HSE06 gives ZnCd2Se3 in I212121 a mixing enthalpy with respect to P6222 ZnSe and P6222 CdSe of 11.26 meV atom⁻¹.
PET-OMat-S (machine-learned potential) predicts that Zn2CdSe3 in I212121 has a mixing enthalpy with respect to P6222 ZnSe and P6222 CdSe of 12.90 meV atom⁻¹.